Calculated properties

## rutile (O₂Ti), ruthenium incorporated on the titanium sublattice (Ru(Ti)), charge +2, spin 1, about C2 symmetry, nucleus: Ti with 6 O at 1.89 to 2.13 Å, 3.66 Å from the atom with the most spin, mean of 2 alike
DD-PBE0 on HSE06 geometries results
net spin on the atom (in its Voronoi cell): 0.007 electrons